DFT results

Q: What does r²SCAN+rVV10 give for LaPb2RbBr8 in P2/m, #10?
A: The formation energy is -1.55 eV per atom.

Task: estimate the r²SCAN+U result for HoCu3Mn4O12 in Im-3.
Answer: formation energy -1.87 eV per atom

Task: estimate the DFT-r2SCAN result for Rh5VNb4 in P4/mmm, #123.
Answer: formation energy -0.45 eV per atom

Task: estimate the r²SCAN+rVV10 result for In2BaSe2S2 in Cccm, #66.
Answer: formation energy -1.28 eV per atom

Task: estimate the r²SCAN+rVV10 result for C3H12N12O3 in P-1, #2.
Answer: formation energy -0.02 eV per atom

Task: estimate the DFT-r2SCAN result for ScCa in P4/nmm, #129.
Answer: formation energy 0.13 eV per atom

Task: estimate the DFT-r2SCAN result for Cu2Mn2Sr3As4 in P-3m1, #164.
Answer: formation energy -0.94 eV per atom

Task: estimate the DFT-r2SCAN result for TiCe6Si2S14 in P3, #143.
Answer: formation energy -1.98 eV per atom

Task: estimate the DFT-r2SCAN result for PrSrIO6 in P-31c, #163.
Answer: formation energy -1.98 eV per atom

Q: What does DFT-r2SCAN give for FeYC in Imma, #74?
A: The formation energy is -0.18 eV per atom.

Task: estimate the r²SCAN+rVV10 result for Tc2SnF8 in C2/m, #12.
Answer: formation energy -2.31 eV per atom

Task: estimate the DFT-r2SCAN result for CoTaTi in Fddd, #70.
Answer: formation energy -0.15 eV per atom